First-principles data

Calculations on Al2GaInSb4 (P-4m2, No. 115) with RPBE yield a formation energy per atom of -0.17 eV per atom.

Calculations on BiNaO2 (P21/m, No. 11) with GGA-PBE yield a formation energy per atom of -1.23 eV per atom.

With r²SCAN, we obtain for LiYOSe (P3m1, No. 156) a formation energy per atom of -2.42 eV per atom.

With MACE-MPA-0+D3(BJ) (machine-learned potential), we obtain for Ga6PAs5 (P3m1, No. 156) a formation energy per atom of -0.33 eV per atom.

Calculations on AlRe3 (Cmcm, No. 63) with GGA-PBEsol yield a formation energy per atom of 0.03 eV per atom.

With r²SCAN, we obtain for Pt8GeSi7 (Cm) (remark: doubtful: it includes the strain energy of another functional's geometry) a formation energy per atom of -0.66 eV per atom.

With GGA-PBEsol, we obtain for GaSc4N5 (R-3m, No. 166) a formation energy per atom of -1.69 eV per atom.

With GGA-PBEsol, we obtain for Hf3NbO8 (P2/m) a formation energy per atom of -3.35 eV per atom.